Simulation summary

orthorhombic W₂NiIr in Pmm2, No. 25 | DFT-r2SCAN | cell volume per atom 14.1 Å^3/atom
ZnPt2Se3 in P-3m1 | DFT-r2SCAN | cell volume per atom 19.8 Å^3/atom
monoclinic NbS₃Br in C2/m, No. 12 | r2SCAN+rVV10 | cell volume per atom 21.9 Å^3/atom
BaMg2Rh in Cmcm | DFT-r2SCAN | cell volume per atom 26.3 Å^3/atom